Calculated properties

VZrCN (R-3m), neutral point defect v_{C}, 32-atom cell, from the pure elements | r2SCAN+SOC | formation energy 0.70 eV
Hf3Zr2TaN6 (P3m1), neutral point defect V_{Hf} (site 3 of 3), 48-atom cell, from the pure elements | r2SCAN+rVV10 | formation energy 2.71 eV
Sn4S3SeTe4 (P3m1), neutral Te vacancy (site 1 of 4), 36-atom cell, from the pure elements | DFT-LDA (remark: doubtful: it includes the strain energy of another functional's geometry) | formation energy 0.22 eV
ScCu2Si (Cmcm), neutral Si-on-Cu antisite, 32-atom cell, from the pure elements | HSE (remark: doubtful: it includes the strain energy of another functional's geometry) | formation energy -0.33 eV
MgCuAs (P3m1), neutral point defect V_{As} (next to 6 Cu and 1 Mg), 54-atom cell, from the pure elements | DFT-LDA (remark: doubtful: it includes the strain energy of another functional's geometry) | formation energy 2.29 eV
Fe3PtPd3Ni5 (Pm), neutral point defect Fe_{Pd} (next to 4 Fe, 3 Ni, 3 Pd and 2 Pt), 24-atom cell, from the pure elements | HSE (remark: doubtful: it includes the strain energy of another functional's geometry) | formation energy 0.01 eV
ordered InP0.375As0.625 (R3m), neutral point defect P_{In} (site 2 of 8), 48-atom cell, from the pure elements | GGA-PBEsol | formation energy 2.01 eV
Rb2KAu3Bi2 (R-3m), neutral Au interstitial, 32-atom cell, from the pure elements | vdW-DF2 (remark: doubtful: it includes the strain energy of another functional's geometry) | formation energy 1.03 eV
ScAgGa (P-6m2), neutral H interstitial, 36-atom cell, from the pure elements | r²SCAN | formation energy 0.13 eV
PtAu2 (I4/mmm), neutral point defect V_{Pt}, 27-atom cell, Au-rich | r²SCAN | formation energy 0.64 eV
Cd2Zn2SSe3 (Amm2), neutral Cd vacancy, 32-atom cell, from the pure elements | BEEF-vdW (remark: doubtful: it includes the strain energy of another functional's geometry) | formation energy 2.81 eV
Y2Zn2In (P4/mbm), neutral point defect In_{Y}, 30-atom cell, from the pure elements | PET-MAD-S 1.6 (machine-learned potential) | formation energy 1.04 eV
TaNb6Pd (I4/mmm), neutral point defect Pd_{Ta}, 32-atom cell, from the pure elements | BEEF-vdW (remark: doubtful: it includes the strain energy of another functional's geometry) | formation energy -0.54 eV
Zr2TaGe2 (P4/mbm), neutral point defect V_{Zr}, 40-atom cell, from the pure elements | PET-MAD-S 1.6 (machine-learned potential) | formation energy 3.44 eV
GaAl2P2As (Cm), neutral Ga interstitial, 36-atom cell, from the pure elements | GGA-PBEsol | formation energy 2.98 eV
BaWN3 (P1), neutral point defect V_{Ba} (site 1 of 2), 30-atom cell, from the pure elements | r²SCAN (remark: doubtful) | formation energy 5.47 eV
CuGaSnSe4 (I-4), neutral point defect Cu_{Ga}, 35-atom cell, from the pure elements | r2SCAN+SOC (remark: doubtful: it includes the strain energy of another functional's geometry) | formation energy 1.81 eV
La8SnBi3Te4 (R-3m), neutral Te vacancy (site 2 of 2), 32-atom cell, from the pure elements | TM (remark: doubtful: it includes the strain energy of another functional's geometry) | formation energy 4.36 eV
BaYSe2F (P4/mmm), neutral point defect O_{i}, 30-atom cell, from the pure elements | MACE-MPA-0 (machine-learned potential) | formation energy -2.28 eV
ordered In0.875Ga0.125Se0.875S0.125 (Pm), neutral point defect V_{In} (site 2 of 7), 32-atom cell, from the pure elements | rVV10 | formation energy 2.38 eV
Sc5Co2As (Fmmm), neutral Co vacancy, 32-atom cell, from the pure elements | HSE (remark: doubtful: it includes the strain energy of another functional's geometry) | formation energy -0.17 eV
TiSiO4 (F-43m), neutral point defect H_{i}, 24-atom cell, from the pure elements | SevenNet-0+D3(BJ) (machine-learned potential) | formation energy 2.02 eV
Ba3LaFe2O9 (P-3m1), neutral point defect V_{Ba} (12-fold site), 30-atom cell, from the pure elements | r2SCAN+rVV10 | formation energy 9.01 eV
Ba3Zn4Si4 (Immm), neutral point defect Si_{Zn} (4-fold site), 33-atom cell, from the pure elements | HSE (remark: doubtful: it includes the strain energy of another functional's geometry) | formation energy 0.64 eV